compound & case & theory & remark & quadrupole coupling C_Q of ¹⁷O [MHz] & field-gradient asymmetry η \\
\hline
amorphous InGaZnO4 & O atom (bonded to 1 Ga and 2 Zn; 3.20 Å from the defect) at an O vacancy (charge 0; the missing O was bonded to 2 Ga and 2 Zn; nearest metals Ga at 1.4 Å, Zn at 1.6 Å, Zn at 2.3 Å, Ga at 2.4 Å and Zn at 3.5 Å) & DFT (r2SCAN) & such values missed their lab check; a learned potential made the glass & 5.27 & 0.41 \\